metathesis reaction Rh(CH2CHCH2)3 + TiCl4 → Rh(CH2CHCH2)2Cl + Ti(CH2CHCH2)Cl3 in the gas phase | PW6B95-D3(BJ)//ωB97X-D3(BJ) (remark: not checked against measurements) | enthalpy of reaction at 298 K 77.1 kJ/mol
sublimation Al2(CH2SiMe3)4(OiPr)2(s) → Al2(CH2SiMe3)4(OiPr)2(g) (CH2SiMe3 has SMILES C[Si](C)(C)[CH2-]), molecular crystal, space group P-1, Z = 2 in the primitive cell, hypothetical structure based on the In analogue | r2SCAN-D4//rev-vdW-DF2 (remark: the same calculation in rev-vdW-DF2 missed its lab check on differences between like compounds) | static energy of sublimation ΔE_sub, phonons and molecular vibrations excluded 136.1 kJ/mol | Δ_subH at 298 K (approximated by static Δ_subE − 2RT) 131.1 kJ/mol | D4 dispersion contribution to the static sublimation energy 102.7 kJ/mol
orthorhombic perovskite O3PbZr [Pbam], Cr_Zr | DD-RSH-CAM (remark: this charge state isn't settled) | Cr–O nearest-neighbour bond length for charge -4 1.96 Å | off-center displacement of Cr (charge state -4) 0.81 Å
gaseous ZnEt(OSiH3), name: ethyl(siloxo)zinc | binary-encounter-Bethe (BEB) theory on G0W0 levels//ωB97X-D3(BJ) (remark: not checked against measurements) | electron energy E_max at peak ionization cross section 80 eV
reactant complex of the gas-phase ligand exchange PtH2(CH3)Cp + AlH3 → PtH3Cp + AlH2(CH3), S = 0 | ωB97X-D3(BJ) | r_Pt–C (bond cleaved in the reaction) 2.07 Å | Mayer bond order of the Pt–C bond broken in the reaction 0.90 | r_Al–H (bond cleaved in the reaction) 1.60 Å | Mayer bond order of the Al–H bond broken in the reaction 0.93 | Pt–H distance (bond formed in the reaction) 3.31 Å | Mayer bond order of the new Pt–H bond made by the reaction 0.00
amorphous Ga-Zn oxide (Ga:Zn = 2:1), O atom (bonded to 2 Ga and 1 Zn; to 2 Ga without the defect; 3.54 Å from the defect) at an O vacancy (charge +2; the missing O was bonded to 2 Ga and 1 Zn; nearest metals Ga at 1.9 Å, Ga at 2.2 Å, Zn at 2.5 Å, Ga at 3.4 Å and Ga at 3.5 Å) | r²SCAN (remark: such values missed their lab check; a learned potential made the glass) | electric quadrupole coupling constant C_Q of the O-17 nucleus 5.63 MHz | η (EFG) 0.41
In-Ga-Zn oxide (amorphous, 1:3:2 metal atomic ratio), O atom (bonded to 1 In, 1 Ga and 2 Zn; 2.60 Å from the defect) at an O vacancy holding one H (charge +1; as H on metal; the missing O was bonded to 2 Ga and 1 Zn; nearest metals Ga at 1.8 Å, Ga at 1.9 Å, Zn at 2.2 Å, Ga at 2.9 Å and Zn at 3.4 Å) | HSE06 on r2SCAN geometries (remark: such values missed their lab check; a learned potential made the glass) | electric quadrupole coupling constant C_Q of the O-17 nucleus -2.13 MHz
gaseous Nb(SiMe3)F4, name: tetrafluoro(trimethylsilyl)niobium | binary-encounter-Bethe (BEB) theory on Hartree-Fock orbitals with an ωB97M-V threshold (remark: not checked against measurements) | electron-impact ionization rate constant (Maxwellian EEDF, Te = 2 eV) 2.5e-16 m³/s | electron-impact ionization rate constant (Maxwellian EEDF, Te = 3 eV) 2.2e-15 m³/s | electron-impact ionization rate constant (Maxwellian EEDF, Te = 5 eV) 1.6e-14 m³/s | electron-impact ionization rate constant (Maxwellian EEDF, Te = 10 eV) 1e-13 m³/s
diamond cubic Si [Fd-3m], S on Si's site next to interstitial H, charge 0, spin 1/2, about C3v symmetry, nucleus: Si with 4 Si at 2.35 to 2.37 Å, 3.81 Å from the atom with the most spin, mean of 6 alike | HSE06 (remark: the cell is far too small for this state; the isotropic part lacks core polarization) | ²⁹Si principal hyperfine coupling constant (smallest in magnitude) -21.1 MHz | ²⁹Si hyperfine parameter A2 (principal values ordered by magnitude) -22.1 MHz | largest-magnitude principal value of the ²⁹Si hyperfine tensor -24.6 MHz
LaSi2 [I4_1/amd], O_i–v_Si | RPBE (remark: not checked against measurements) | ΔEf relative to the most stable O site (La-rich limit set by E_f = 0 for a native defect) 0.00 eV | ΔEf relative to the most stable O site (Si-rich limit set by E_f = 0 for a native defect) 0.99 eV | formation energy relative to the most stable O site, at the midpoint of the chemical potential range 0.43 eV
La2O3(0001) (hexagonal phase, clean surface), F atom (bonded to 3 La of the surface) of reacted HF (split into F (on La) and H (on O)), adsorbed at an areal density of 0.83/nm² | HSE06 ΔSCF on r2SCAN+rVV10 geometries (remark: its lab check passed, but had no case like this; other products may be lower; a little less sure, as it converged slowly) | F 1s core-level binding energy (CLBE, from the surface's pre-adsorption vacuum level, aligned to one measured peak) 687.92 eV
IrSi [Pnma], (100) surface, MnP-type structure, axes b < a < c, 16.6 Å slab, with a stepped cut in a cell of 6.50 × 7.06 Å at 63°, on one of the slab's two faces, for the Ir atom 0.65 Å below the outermost atom | r²SCAN | Bader charge -1.08 e | shortest iridium-silicon distance 2.297 Å
clean (111) surface of aluminum, surface Al atom (bonded to 9 Al, and to Cl of the adsorbate; 0.2 Å above the adsorbate-free surface's top heavy atom) beside the adsorbed product of the step AlCl3 → AlCl2* + Cl*, adsorbed at an areal density of 0.91/nm² | r2SCAN on r2SCAN+rVV10 geometries (remark: the product may have lower forms) | ground-state Bader charge of Al 0.44 e | QTAIM charge of Al in the presence of the core hole, including the hole's charge -0.79 e
BN [F-43m], primary knock-on nitrogen atom, PKA bonded to 4 B, 184-atom supercell, T = 0 K, recoil about 3° off [-1-1-1] and 3° from the direction to a bonded neighbor, impact parameter 0.1 Å with the B atom 1.6 Å ahead, single trajectory at a PKA energy of 97.2 eV | RPBE on r2SCAN geometries (remark: not checked against measurements; run without spin, though a magnetic state lies lower) | stored energy of the relaxed damage 19.53 eV
In-Ga-Zn oxide (amorphous, 1:2:1 metal atomic ratio), Ga atom (neighbours O at 1.78, 1.85, 1.86 and 2.10 Å; nearest metal Zn at 2.91 Å; 2.61 Å from the defect) at an O vacancy (charge +2; the missing O was bonded to 1 In, 1 Ga and 1 Zn; nearest metals In at 2.1 Å, Zn at 2.3 Å, Ga at 2.6 Å, Ga at 3.7 Å and Ga at 3.9 Å) | LAK on r2SCAN geometries (remark: such values missed their lab check; a learned potential made the glass; the sign means little, as η is near 1) | C_Q(⁷¹Ga) 36.8 MHz | η (EFG) 0.96
HfO2 on InGaZnO4 (both amorphous), Ga atom (bonded to 4 O at 1.82 to 1.88 Å; 2.7 Å from the defect's centre; 5.8 Å into the amorphous InGaZnO4 from the other interface) at an O vacancy (charge +2; 6.5 Å into the amorphous InGaZnO4 from the interface) in a stack | PBEsol ΔSCF on HSE06 geometries (remark: atoms' shifts narrowly missed their lab check; one small model of the interface) | gallium 2p binding energy minus its average over the interior of the amorphous InGaZnO4 lacking the defect 0.68 eV | Ga 2p core-level shift in the initial-state approximation, relative to the average for atoms inside the amorphous InGaZnO4 in the absence of the defect 0.65 eV | Ga 2p CLS, screening part (ref. mean line inside defect-free a-InGaZnO4) 0.03 eV